Compound & Symmetry & Case & Method & Remark & Substitution energy [eV] \\
\hline
Ag-In-Sn compound Ag6InSn & P4/mmm & Zn(Sn), 1 in 4 & DFT (PBE) & doubtful & 0.05 \\
lithium indium oxide LiInO2 & R-3m & N(O), 1 in 14 & SevenNet-l3i5+D3(BJ) (machine-learned potential) & - & 4.53 \\
niobium molybdenum sulfide NbMoS4 & P-6m2 & N(S) (next to 3 Nb), 1 in 16 & DFT (PBE) & doubtful: it includes the strain energy of another functional's geometry & 1.24 \\
ordered Sc0.6Al0.4N & C2/m & C(N) (next to 4 Al and 2 Sc), 1 in 15 & SevenNet-l3i5 (machine-learned potential) & - & 3.40 \\
hexagonal WSi2 & - & In(Si), 1 in 18 & DFT (r2SCAN) & - & 1.99 \\
indium gallium aluminum nitride InGa3Al2N6 & P3m1 & Mn(Al) (site 2 of 2), 1 in 6 & DFT (PBE) & doubtful: it includes the strain energy of another functional's geometry & 2.95 \\
SnGeSe4 & P2/m & Sb substituting for Se (next to 2 Ge and 1 Sn), 1 in 16 & rev-vdW-DF2 & - & 0.13 \\
ordered PbS0.25Se0.5Te0.25 & Pmmm & As(S), 1 in 4 & DFT (PBEsol) & doubtful & 1.47 \\
ScSbTe3 & - & Zn(Sc) in a sheet, 1 in 4 & DFT (PBE) & doubtful: it includes the strain energy of another functional's geometry & 2.83 \\
SnSi2O6 & C2 & Ga substituting for Sn, 1 in 4 & PBE+D3(BJ) & doubtful: it includes the strain energy of another functional's geometry & 1.61 \\
Ta2AsP & Imm2 & Se substituting for P, 1 in 9 & PET-OMat-S (machine-learned potential) & - & 0.99 \\
Zr3Ge3N8 & C2 & Ga(Ge) (site 2 of 2), 1 in 6 & PET-OMat-S (machine-learned potential) & - & 0.06 \\
ordered Hf0.5Zr0.5O2 & P-4m2 & N(O) (next to 2 Hf), 1 in 16 & DFT (PBE) & - & 5.52 \\
ordered Sn0.1Si0.4Ge0.5 & I-4m2 & Ga(Si) (site 1 of 2), 1 in 12 & BLYP & doubtful: it includes the strain energy of another functional's geometry & -0.15 \\
phenacite-type Ge3N4 & - & C(N) (site 1 of 2), 1 in 16 & WC & doubtful: it includes the strain energy of another functional's geometry & 2.95 \\
In2Ga2Se3Te & P3m1 & Hg substituting for In (site 1 of 2), 1 in 8 & PBE+D3(BJ) & - & 1.02 \\
NbMoS2Se2 & P-6m2 & Cl(S), 1 in 8 & PET-OMat-S (machine-learned potential) & doubtful: it includes the strain energy of another functional's geometry & -0.90 \\
CsCl-type CoSi & - & Ru(Co), 1 in 16 & DFT (PBE) & - & -0.04 \\
Sn4Ge2SeTe5 & P3m1 & Ag(Sn) (site 1 of 4), 1 in 12 & DFT (PBE) & - & 0.66 \\
pyrite-type NiS2 & Pa-3 & Pt substituting for Ni, 1 in 8 & PET-OMat-S (machine-learned potential) & - & 0.38 \\
ordered BaZr0.5Ti0.5O3 & Fm-3m & Sr(Ba), 1 in 8 & DFT (PBEsol) & - & 0.13 \\
ordered Mg0.25Zn0.75O & P3m1 & Cu(Mg), 1 in 4 & DFT (r2SCAN) & - & 5.10 \\
Mg2HgS2Se & P3m1 & Br(Se), 1 in 4 & DFT (PBEsol) & - & 0.35 \\
chalcopyrite CuAlTe2 & - & Zn(Al), 1 in 8 & PET-OMAD-S (machine-learned potential) & - & 0.15 \\
WSe2 & - & Ga substituting for W in a sheet, 1 in 12 & DFT (PBEsol) & - & 3.74 \\
Hf-Zr-Sn compound Hf3Zr2Sn & Pmm2 & Na(Zr) (site 3 of 3), 1 in 8 & SevenNet-l3i5 (machine-learned potential) & - & 2.17 \\
strontium titanium niobium oxide Sr2TiNbO6 & I4/m & Ba(Sr), 1 in 6 & vdW-DF-cx & doubtful: it includes the strain energy of another functional's geometry & 0.08 \\
LaTa3O9 & C2/m & Cl substituting for O (site 2 of 7), 1 in 18 & DFT (PBE) & doubtful: it includes the strain energy of another functional's geometry & 3.30 \\
ordered In0.4Ga0.4Al0.2As & Cm & Hg(In) (site 1 of 2), 1 in 6 & DFT (PBEsol) & - & 1.01 \\
ordered Hf0.6Zr0.4S0.6Se1.4 & P3m1 & Cl(S) (site 3 of 3), 1 in 9 & SevenNet-l3i5+D3(BJ) (machine-learned potential) & - & -0.30 \\
ordered TiS0.25Se1.75 & Pm & As(Se) (site 7 of 7), 1 in 28 & PBE+D3(BJ) & - & 1.21 \\
hafnium gold copper silicide Hf2AuCuSi4 & P-4m2 & Ag(Cu), 1 in 4 & AM05 & doubtful: it includes the strain energy of another functional's geometry & 0.81 \\